Calculated properties

crystal & case & functional & remark & lowest unoccupied level of the slab (after the step, with any gaseous product gone, relative to vacuum) [eV] \\
\hline
hydrogen-terminated silicon (111) with one Si-H bond per top-layer atom & etch step (*Si)SiBr3 + H2O(g) → *SiH + SiBr3(OH)(g) (H2O breaking the last Si-Si back bond), A$_{cell}$ = 1.15 nm² & r2SCAN+rVV10 & its k-points omit Γ, so the gap may be too wide & -3.62 \\
amorphous SiO$_2$ with 4.1 × 10¹⁴ OH groups/cm² & reaction O-H* + SiH(NMe2)3 → O-Si(NMe2)3* + H2 (first ligand exchange), A$_{cell}$ = 1.45 nm² & HSE06-D3(BJ)//r2SCAN+rVV10 & one patch of a glass that a learned potential made & -1.16 \\